Y2ScAlO6 (C2/m), Cl substituting for O (3-fold site), 1 in 36 / PBEsol / computed widest gap near the Fermi level 3.707 eV / computed gap between filled and empty levels 0.370 eV
intermetallic Ag3PtAlGa (Pm, No. 6) / HSE06 / density of states within about 0.4 eV of the Fermi level 0.228 states/eV per atom
intermetallic CrCo4 (C2/m, No. 12), neutral Co vacancy (VCo), simulation box of 30 atoms / r2SCAN (remark: doubtful: the cells may be in different spin or electronic states, so their differences needn't come from the stated change) / mean outward shift of the defect site's first shell of neighbours -0.017 Å / largest shift of a host atom 0.143 Å
intermetallic Ti3AgAl4 (P2/m, No. 10) / AM05 / density of states within about 0.4 eV of the Fermi level 0.745 states/eV per atom